First-principles data

[r2SCAN meta-GGA] CdN₂ (P6/mmm, No. 191) (remark: without LO-TO splitting): ω_max(Γ) = 2375 1/cm